First-principles data

* gaseous Hf(NCO)4, name: tetrakis(isocyanato)hafnium: binary-encounter-Bethe (BEB) theory on G0W0 levels//ωB97X-D3(BJ) (remark: not checked against measurements) peak total electron-impact ionisation cross-section 21.6 Å², electron kinetic energy at the ionisation cross-section peak (E_peak) 91 eV
* a-InGaZnO (In:Ga:Zn = 2:1:3), O atom (bonded to 2 In and 2 Zn; 2.78 Å from the defect) at an O vacancy holding one H (charge +1; as H on metal; the missing O was bonded to 2 In and 2 Zn; nearest metals Zn at 1.8 Å, In at 2.0 Å, In at 2.5 Å, Zn at 2.7 Å and In at 3.5 Å): HSE06 on r2SCAN geometries (remark: such values missed their lab check; a learned potential made the glass) ¹⁷O quadrupole coupling C_Q (eQV_zz/h) -2.35 MHz
* amorphous gallium-zinc oxide (1:5 Ga:Zn), 12 Ga atoms, pristine, quenched model 3: LAK on r2SCAN geometries (remark: such values missed their lab check; a learned potential made the glass) mean absolute ⁷¹Ga quadrupolar coupling constant C_Q over all sites 14.3 MHz, mean abs(C_Q) of ⁷¹Ga (11 sites, Ga–O CN = 4) 14.9 MHz
* α-cristobalite SiO2(101) with 4.9 single Si-OH groups per nm², reaction O-ZnMe* + H → O-Zn(CH2)* + H2 (hydrogen abstraction by a radical; following O-H* + ZnMe2 → O-ZnMe* + CH4; the grafted Zn is bonded to one O of the surface), A = 1.63 nm² per surface cell: rev-vdW-DF2//r2SCAN+rVV10 (remark: not checked against measurements) binding energy before reaction (negative if bound) -0.08 eV, ΔE_rxn from the separated reactants to the separated products -0.13 eV, ΔE_rxn from the separated reactants to the adsorbed products, prior to desorption -0.22 eV, desorption energy of the gaseous product 0.08 eV